Li3Ni2F7 (Cmc21) by r²SCAN+U => largest spin moment within a sphere 1.74 μB, mean spin splitting in the top 1 eV of filled states 0.011 eV, mean spin splitting in the bottom 1 eV of empty states 0.009 eV, best other order less best altermagnet 0.0 meV per magnetic atom
CaMo13P9 (P-6m2, #187) by r2SCAN meta-GGA => energy of formation -0.59 eV/atom
C18H18N8NiO2 (P-1, #2) by HSE06 hybrid DFT => calculated least direct gap 4.50 eV
BiIn2MoO8 (Cmmm, #65) by r2SCAN meta-GGA => mean Bader basin volume (Bi) 15.2 Å³, mean Bader basin volume (In) 11.6 Å³, mean Bader basin volume (Mo) 8.7 Å³, mean Bader basin volume (O) 13.5 Å³
Zr3Te2 (I4/mmm, #139) by r²SCAN+rVV10 => field gradient Vzz (Te) 5.75 ×10²¹ V/m², field gradient's asymmetry (Te) 0.00
Na3TbTm2Te6 (C2/m) by r²SCAN+rVV10 => electron density of states mass 1.3 m_e, effective density of conduction states at 300 K 3.7e+19 per cm³, distance to the next conduction band 0.31 eV, hole mass 0.50 m_e, hole density of states mass 1.0 m_e, effective density of valence states at 300 K 2.7e+19 per cm³
Cs3SbS4 (Pnma, #62) by HSE06 hybrid DFT => calculated band gap 3.42 eV
Co3S4 (Fd-3m, #227) by r2SCAN meta-GGA => electrons per atom (filled shells, Co 3d) 7.6, band centre from the valence band top (filled shells, Co 3d) -2.00 eV, electrons per atom (filled shells, S 3p) 4.6, band centre from the valence band top (filled shells, S 3p) -3.98 eV
KCaBeF5 (C2/c, #15) by r2SCAN meta-GGA => distance to the next valence band 0.00 eV
La2Ni2Ge (Immm, #71) by r2SCAN meta-GGA (remark: metallic, and in good metals electrons carry most of the heat) => bulk over shear modulus 3.51, longitudinal sound speed 3.94 km/s, transverse sound speed 1.79 km/s, mean sound speed 2.02 km/s, Debye temperature 221 K, minimum lattice thermal conductivity 0.56 W/(m K)
KZrVO5 (C2/c, #15) by r2SCAN meta-GGA => distance to the next valence band 0.39 eV
SrLaAlO4 (I4mm) by r²SCAN + spin-orbit coupling => valence spin splitting 49 meV, conduction spin splitting 0.00 meV
GdGaF6 (R-3, #148) by r2SCAN meta-GGA => energy above hull 56 meV/atom, cohesive energy 5.12 eV/atom, density 4.67 g/cm³
C6H7BrClN (P-1, #2) by r²SCAN+rVV10 shifted to the HSE06 gap => refractive index at 589 nm (at 38° from a) 1.61, refractive index at 589 nm (at 20° from b) 1.89, refractive index at 589 nm (at 15° from c) 1.98
Ca2HfNbN4 (P2/m) by r2SCAN meta-GGA => elastic constant (C44) 138 GPa, elastic constant (C55) 135 GPa, elastic constant (C66) 157 GPa, elastic constant (C15) -11.3 GPa, elastic constant (C25) 13.1 GPa, elastic constant (C35) -1.9 GPa
K6Tl3Cl14 (P3, #143) by HSE06 hybrid DFT => calculated band gap 1.08 eV